First-principles data

bond scission in Si$_{3}$H$_{8}$* to give SiH$_{3}$SiH$_{2}$* and SiH$_{3}$* on the NiSi(111) slab terminated by Ni and Si and precovered with silicon at 2.6 atoms/nm², 1.16 nm² of surface per periodic cell
functional: rev-vdW-DF2
remark: this method missed its lab check on clean surfaces' barriers; DFT didn't follow the whole path
activation barrier from the adsorbed reactant: 0.55 eV
reverse activation barrier from the separately adsorbed products: 1.54 eV
energy of the transition state relative to the gas-phase reactant: 0.03 eV
energy of the transition state less that on the clean surface, both relative to the gas: 0.10 eV

monoclinic HfO$_{2}$ (space group No. 14), interstitial Mo atom, charge -3, spin 1/2, about C1 symmetry, nucleus: O with 3 Hf at 2.05 to 2.10 Å, 2.97 Å from the atom with the most spin
functional: r2SCAN on HSE06 geometries
remark: this charge is never the stable one; in a test radical the isotropic part was over 25% off the all-electron value
isotropic ¹⁷O hyperfine coupling a: -33.8 MHz
axial ¹⁷O hyperfine coupling b (A∥ = a + 2b): -6.89 MHz

RuAl (space group Pm-3m), dissolved Ag, rich limits set by the pure elements or spontaneous vacancies, ignoring other compounds
functional: optB86b-vdW on r2SCAN geometries
remark: the same calculation in r2SCAN missed its lab check; this route is in doubt
equilibrium activation energy of diffusion by Ru vacancies, from its most stable site (Ru-rich): 3.82 eV
equilibrium activation energy of diffusion by Al vacancies, from its most stable site (Ru-rich): 6.85 eV
equilibrium activation energy of diffusion by Ru vacancies, from its most stable site (Al-rich): 2.56 eV
equilibrium activation energy of diffusion by Al vacancies, from its most stable site (Al-rich): 10.62 eV

β-Si$_{3}$N$_{4}$ (space group No. 176), Pt at the Si position
functional: r2SCAN with HSE06 band edges
remark: spin-orbit coupling matters here, and is left out; less sure for a partly filled d or f shell; an unsure finite-size correction; a charge may not be stable; the host's gap may be too narrow
transition level above valence band (-2/-3): 3.61 eV
transition level below conduction band (-2/-3): 2.15 eV

Ge_Si in Mo$_{3}$Si(110) (Si termination, depth 3.2 Å)
functional: rev-vdW-DF2
height of Ge above the clean surface's top atoms: -3.22 Å
displacement of Ge from the lattice site: 0.01 Å
distance from Ge to the nearest Mo: 2.66 Å
Bader charge of Ge: -0.51 e
largest displacement of a host atom: 0.03 Å

Rh(211) with adsorbed H$_{2}$O
functional: r2SCAN+rVV10//rev-vdW-DF2
remark: the same calculation in rev-vdW-DF2 missed its lab check; the slab's lower magnetic state isn't used
adsorption energy (negative if bound): -0.80 eV

amorphous SiO2 with 4.1 OH per nm², reaction O-H* + RuO4 → O-RuO3(OH)*, 1.45 nm² cell, gas at 10 Pa
functional: transition-state theory on ωB97M-V//r2SCAN+rVV10
remark: r2SCAN+rVV10 missed its lab check on sticking probabilities; its electronic state is in doubt; one patch of a glass that a learned potential made; the product can fall back, so it assumes a further step that takes 1 s; the slab has a lower form
log10 of the net rate per site in s⁻¹, ignoring competing reactions (150 °C): -21.1
log10 of the net rate per site in s⁻¹, ignoring competing reactions (250 °C): -19.4
log10 of the net rate per site in s⁻¹, ignoring competing reactions (350 °C): -18.2
log10 of the net rate per site in s⁻¹, ignoring competing reactions (450 °C): -17.3

CHCCHC* → 2 CHC* on Ru(10$\bar{1}$5)
functional: harmonic transition-state theory on r2SCAN+rVV10//rev-vdW-DF2
remark: the same calculation in rev-vdW-DF2 missed its lab check on barriers
log10 of the forward rate constant in s⁻¹ (200 °C): 3.2
log10 of the forward rate constant in s⁻¹ (300 °C): 5.1
log10 of the forward rate constant in s⁻¹ (400 °C): 6.4
log10 of the backward rate constant in s⁻¹ (300 °C, per site at unit coverages): -6.0

amorphous oxide with a metal composition of In:Ga:Zn = 4:2:3, O atom (bonded to 2 In and 1 Zn; 2.98 Å from the defect) at an O vacancy holding one H (charge +1; as H on metal; the missing O was bonded to 3 In; nearest metals In at 2.1 Å, In at 2.2 Å, In at 2.4 Å, In at 3.1 Å and In at 3.2 Å)
functional: HSE06 on r2SCAN geometries
remark: such values missed their lab check; a learned potential made the glass
quadrupole coupling C_Q of ¹⁷O: 5.70 MHz

amorphous oxide with a metal composition of In:Ga:Zn = 1:1:2, O atom (neighbours Ga at 1.84 Å (which has 4 O), Zn at 2.01 Å (3 O), Zn at 2.10 Å (4 O), In at 2.21 Å (6 O); 3.74 Å from the defect) at an O vacancy (charge +2; the missing O was bonded to 3 In and 1 Zn; nearest metals In at 2.1 Å, In at 2.2 Å, Zn at 2.4 Å, In at 2.8 Å and Zn at 3.5 Å)
functional: r2SCAN with half a core hole
remark: such values missed their lab check; a learned potential made the glass; includes a lasting rearrangement of the glass
shift of the onset of the O K-edge absorption (relative to the same atom without the defect): -0.24 eV
shift of the centroid of the O K-edge absorption (relative to the same atom without the defect): 0.22 eV

MoO$_{2}$I$_{2}$* dissociation to MoO$_{2}$I* + I* on O/Mo(110) with 10.7 O atoms/nm², 1.12 nm² of surface per periodic cell
functional: harmonic transition-state theory on RPBE//rev-vdW-DF2
remark: the layer has a lower arrangement that the search missed; the barrier may be far too high, as the path may not begin at the reactant's lowest pose; the layer rearranges into a higher form than its reference, and a lower one may exist; no saddle was found on the path
log10 of the reaction probability per collision from the gas (300 °C, if the layer doesn't block it): -1.4

H/Si(100)-(2×1) at one H per dimer atom, reaction Si-H* + butanal → Si-(butanal·H)*, cell footprint 1.18 nm²
functional: HSE06-D3(BJ)//r2SCAN+rVV10
remark: not checked against measurements
reaction energy (from the separated reactants to the adsorbed products): -1.90 eV